r2SCAN run on Al4NP2As (Pmm2) (remark: doubtful) finished: mh* (harmonic average over directions) = 0.394 mₑ
r2SCAN run on Mn2Au4Ag3 (C2/m) finished: average volume per atom = 17 Å³/atom
MACE-MPA-0 (machine-learned potential) run on HfAs2 (Pnma) finished: E_form = -0.7 eV per atom
r2SCAN-L run on Pt5InGe (P4/mmm) (remark: doubtful: it includes the strain energy of another functional's geometry) finished: E_form = -0.4 eV per atom
HSE06+D3(BJ) run on AgC4P3 (Ima2) finished: calculated Eg = 0.5 eV
GFN1-xTB (tight binding) run on Ga7P4As3 (R3m) finished: elastic constant C44 = 30.92 GPa, polycrystalline Poisson's ratio ν (Hill average) = 0.267, Vickers hardness (empirical model) = 5.275 GPa, longitudinal wave speed cL in a polycrystal = 5.058 km/s, aggregate shear-wave velocity VS = 2.850 km/s, elastic Debye temperature θD = 331.6 K
PBEsol run on Ir5Fe (Pm), at 4 GPa finished: calculated Eg = 0.0 eV
r2SCAN run on FrLiHgTe2 (I-4m2) finished: electron effective mass m* = 0.13 mₑ
WC run on TiAg5 (P4/mmm) finished: D(E) averaged from about 0.2 eV below to about 0.2 eV above EF = 0.581 states/eV per atom, spin polarisation of the electronic states near the Fermi level = 3.22 %, maximum local spin moment = 0.979 Bohr magnetons
r2SCAN run on SrPbCl6 (R-3) finished: Voigt–Reuss–Hill shear modulus = 5.28 GPa, polycrystalline Young's modulus (Hill) = 13.35 GPa, elastic constant C11 = 8.22 GPa, elastic constant C12 = 3.56 GPa, elastic constant C13 = 10.88 GPa
r2SCAN run on RbAu2PSe4 (I222), +2.25% biaxial strain in the (001) plane finished: mh* (harmonic average over directions) = 0.695 mₑ, E_strain = 4.246 meV/atom, average of the two in-plane principal stresses (tension taken as positive) = 1.004 GPa
r2SCAN run on USb2 (Pnma) finished: E_form = -0.5 eV per atom [measured: USb2 (Cu2Sb type, P4/nmm): formation enthalpy -41.5 kcal/mol (298 K)]